DFT results

* polar orthorhombic (Pca21) HfO2 with La on 12.5% of the cation sites and Ta on 12.5% of the cation sites, stress-free, one quasi-random Hf24La4Ta4O64 cell, uniform polarization reversal through the tetragonal structure: HSE06 on r2SCAN+rVV10 geometries (remark: the polar phase is strongly distorted; the tetragonal structure is no minimum here, so the path may pass by others) calculated band gap (at the transition state) 5.34 eV
* Rh(CH2CHCH2)3 on CH2CHCH2-precovered Rh(111) (3.2 CH2CHCH2/nm²), 1.57 nm² cell: RPBE//rev-vdW-DF2 (remark: the same calculation in rev-vdW-DF2 missed its lab check on clean surfaces) adsorption energy (negative if bound) 0.25 eV
* Al5Mo [R-3c, no. 167], (10-10) top surface, current in that plane and perpendicular to [-12-10], single crystal with fully diffuse surfaces: r2SCAN + a Boltzmann size-effect model (remark: not checked against measurements; its bulk resistivity comes from a calculation that missed its lab check) thin-film resistivity at 295 K (5 nm thick) 41.2 μΩ cm, thin-film resistivity at 295 K (10 nm thick) 30.4 μΩ cm, thin-film resistivity at 295 K (20 nm thick) 24.6 μΩ cm
* initially clean NiSi(010) (Pnma setting, b the shortest axis) after adsorption of 10.6 I/nm², 1.13 nm² cell: r2SCAN+rVV10 (remark: a rebuilt layer, which a real surface needn't reach; the starting surface has a lower form) mean Bader charge before the modification (surface Ni bonded to 1 I of the added atoms) -0.41 e, mean Bader charge after the modification (surface Ni bonded to 1 I of the added atoms) -0.44 e, mean length of the intact back bonds to Si before the modification (surface Ni bonded to 1 I of the added atoms) 2.296 Å, mean length of the intact back bonds to Si after the modification (surface Ni bonded to 1 I of the added atoms) 2.238 Å
* amorphous In-Ga-Zn oxide (In:Ga:Zn = 2:1:1), In atom (bonded to 6 O at 2.13 to 2.21 Å), defect-free, quenched sample 5: HSE06 on r2SCAN geometries (remark: such values missed their lab check, which had only other elements; a learned potential made the glass) quadrupole coupling C_Q of ¹¹⁵In -90 MHz
* product complex of the gas-phase reaction CH3CH2SH + Si(OH)3(Si(OH)3) → SiH(OH)3 + Si(OH)3(SCH2CH3), singlet; second reactant: a molecular model of an oxygen vacancy, which is an Si-Si bond; surface modeled: silica: ωB97X-D3(BJ) Si-S distance (bond that the reaction forms) 2.11 Å, Si-S Mayer bond order (bond that the reaction forms) 1.16
* single Mo adatom on the Ta(110) surface alloy with 25 at.% Ir in the outermost layer: GGA-PBEsol (remark: the same calculation in r2SCAN+rVV10 missed its lab check on metal adatoms; the added element's arrangement is assumed) adsorption energy from the free atom (negative if bound) -5.889 eV
* the gas-phase silylation MoCl5 + SiHCl3 → Mo(SiCl3)Cl4 + HCl: transition-state theory with Eckart tunneling on PW6B95-D3(BJ)//ωB97X-D3(BJ) (remark: not checked against measurements) log10 of the rate constant in cm³ molecule⁻¹ s⁻¹ (100 °C, high-pressure limit) -29.6, log10 of the rate constant in cm³ molecule⁻¹ s⁻¹ (200 °C, high-pressure limit) -26.7, log10 of the rate constant in cm³ molecule⁻¹ s⁻¹ (300 °C, high-pressure limit) -24.7, log10 of the rate constant in cm³ molecule⁻¹ s⁻¹ (400 °C, high-pressure limit) -23.3